First-principles data

We ran HSE06 on a vacancy on the Si site near the Al2O3-on-4H-SiC(0001) interface (site bonded to 3 C + 1 O, 0.8 Å into 4H-SiC from interface 1 on its Si face (0001) against Al2O3) (remark: one site in one model; a metastable level; the defect moves or rebonds away from this site; not converged with the cell's size; this method missed its lab check) and found that its thermodynamic charge-state transition energy (-3/-4) measured from the valence band top of 4H-SiC is 1.38 eV, its energy of the 4H-SiC CBM above the -3/-4 transition level is 1.76 eV, its E(-3/-4) − EV, with EV of amorphous Al2O3 is 2.97 eV and its trap depth below the conduction band of amorphous Al2O3, -3/-4 transition is 2.46 eV.
We ran TASK on a vacancy on the C site near the SiO2-on-4H-SiC(1-100) interface (0.2 Å into 4H-SiC from interface 1, site bonded to 1 O + 3 Si) (remark: one site in one model; one charge is only metastable; the defect moves or rebonds away from this site; its rebonding leaves an atom further out short of a bond; the same calculation in HSE06 missed its lab check) and found that its thermodynamic charge-state transition energy (+2/+1) measured from the valence band top of 4H-SiC is -0.85 eV and its thermodynamic charge-state transition energy (0/-1) measured from the valence band top of 4H-SiC is 3.67 eV.